First-principles data

Within LAK on r2SCAN geometries, a Ga atom (bonded to 4 O; 2.98 Å from the defect) at interstitial H (charge -1; as H on metal; nearest metals Ga at 1.7 Å, Ga at 1.8 Å, Ga at 2.8 Å, Ga at 3.0 Å and Ga at 3.6 Å) in amorphous Ga-Zn oxide (Ga:Zn = 5:1) (remark: such values missed their lab check; a learned potential made the glass; usually not the lowest form at this charge; includes a lasting rearrangement of the glass) is found to have a ⁷¹Ga NMR quadrupolar coupling parameter C_Q of -12.7 MHz.